Computed values

[r2SCAN meta-GGA] Rh/Rh via interface, fcc (111) on both sides, with 7.1 C atoms/nm² at the interface, listed from the bottom up, close-packed rows parallel, the two leads twinned (remark: an idealized interface): Bader net charge per nm² of interface, C = -4.2 e/nm²
[r2SCAN meta-GGA] bcc W(110)/C/bcc W(110) junction with 3.5 C atoms per nm², listed from the bottom up, close-packed rows parallel (remark: an idealized interface): Bader net charge per nm² of interface, C = -6.0 e/nm²